{"formula": "nickel hafnium sulfide (NiHf2S4)", "sg": "Fd-3m", "xc": "Boltzmann transport at a constant relaxation time (r2SCAN's bands fitted to HSE06's, with spin-orbit coupling)", "n-type PF_max (300 K, τ = 10 fs) [μW/(cm K²)]": 16.8, "maximum n-type power factor along the best axis at 300 K (τ = 10 fs) [μW/(cm K²)]": 16.8, "p-type PF_max (300 K, τ = 10 fs) [μW/(cm K²)]": 18.3, "maximum p-type power factor along the best axis at 300 K (τ = 10 fs) [μW/(cm K²)]": 18.3, "S (undoped, T = 300 K) [μV K⁻¹]": 32, "conductivity effective mass at an electron concentration of 10²⁰ cm⁻³ and 300 K [m0]": 0.54}